MACE-MPA-0 (machine-learned potential) predicts that Zn<sub>2</sub>AuGaSe<sub>4</sub> [Amm2] (remark: without LO-TO splitting) has a highest-frequency Γ mode without LO–TO splitting of 231 1/cm.